Calculated properties

[RPBE] DyNi2Ge2 (dysprosium nickel germanide) in No. 139, (103) surface plane (remark: on (103), nearest to Ge): RPBE dissociative adsorption energy of N2 (adjacent fragments) = 1.32 eV
[our DFT code (PBEsol)] TiN: the TiN(001) surface with 1 Hf, 1 N and 2 H added, structure 2f8e86: E_rel (start = 0) = -4.40 eV
[our DFT code (PBEsol)] Si: the Si(001) surface with 3 Cl added and 2 Si removed, structure e0a314: E_rel (start = 0) = -0.31 eV
[DFT (r2SCAN)] orthorhombic Mo2C: density ρ = 9.09 g cm⁻³, cohesive energy = 6.42 eV atom⁻¹, Fermi-level density of states = 0.515 per eV per atom [experiment: density 9.18 g/cm³ (orthorhombic, 298 K); Mo2C (β, hexagonal, P63/mmc): cohesive energy 7.18 eV per atom (atomization energy from thermochemical data at 298 K)]
[DFT (r2SCAN)] CaNi2Si2 (calcium nickel silicide) in No. 139, (103) surface plane, spin polarisation off: surface energy σ = 1.33 J m⁻²
[hybrid DFT (HSE06)] ZnGa2ZrN4 (zinc gallium zirconium nitride) in No. 156: formation energy from the elements = -0.78 eV atom⁻¹
[VASP (PBEsol)] GaAs grown at 400 °C and anion share 0 with Mg and O doping concentrations of 10^17 and 10^15 cm⁻³: common logarithm of the number of holes per cubic centimeter = 17.00, supersaturation Δμ = 1.06 eV
[HSE (33% exact exchange) defect energies in mass action] SnSe grown at 300 °C (anion share 1) with Na at a doping level of 10^18.1 cm⁻³ (remark: an upper limit): log₁₀ of the charge carried by compensating defects in e per cm³ = 12
[DFT (r2SCAN)] Mo2N3 (molybdenum nitride) in No. 12, (13-1) surface plane: surface energy σ = 2.64 J m⁻²
[DFT (r2SCAN)] Zr2AlGeBi2 in No. 115: volume = 22.7 Å³ per atom
[DFT-PBE] Au-Hf-In compound Au2HfIn in No. 225: net magnetization = 0.00 μB/atom
[DFT (r2SCAN)] B2 ScAu (110) surface: work function Φ = 3.69 eV
[our DFT code (r2SCAN)] zinc-doped GaP with a dopant concentration of 10^17.2 cm⁻³, annealed at 500 °C after growth at 500 °C, an anion share of 0.6 and a hydrogen partial pressure of 10^−2 bar (remark: an upper limit): log₁₀ of the charge carried by compensating defects in e per cm³ = 12
[hybrid DFT (HSE06)] Ge2N2S in No. 36: net magnetization = 0.00 μB/atom
[DFT (r2SCAN)] NaLuO2 (sodium lutetium oxide) in No. 166: net magnetization = 0.00 μB/atom
[r2SCAN+rVV10] Li2HgO2 (lithium mercury oxide) in No. 139: density ρ = 7.22 g cm⁻³, energy relative to the most stable decomposition products = 100 meV atom⁻¹, cohesive energy = 3.32 eV atom⁻¹